First-principles data

Cu (space group Fm-3m), free-standing 1.86 nm thick (111) film, 9 atomic layers, with 9 N atoms/nm² adsorbed in an ordered layer on the top face / PBEsol on rescaled r2SCAN geometries / density of states at the Fermi energy per conductor atom: 0.331 states/(eV atom)
Ir (space group Fm$\bar{3}$m), suspended (110)-oriented film, 3 nm in thickness,, thickness of 22 atomic planes / PBEsol on rescaled r2SCAN geometries / electronic density of states at the Fermi energy, N(E$_{F}$): 0.987 states/(eV atom)
Mo (space group Im-3m), randomly placed P atoms on Mo sites, 12.0 per 100 lattice sites / DFT-PBEsol / electronic density of states at the Fermi energy, N(E$_{F}$): 0.62 states/(eV atom)
CoSi$_{2}$ (space group Fm$\bar{3}$m), suspended (111)-oriented film, 4.91 nm in thickness,, 48 atomic layers, Si termination top and bottom, bulk-truncated d$_{12}$(Si–Co) = 0.77 Å / PBEsol on rescaled r2SCAN geometries / electronic density of states at the Fermi energy, N(E$_{F}$): 0.395 states/(eV atom)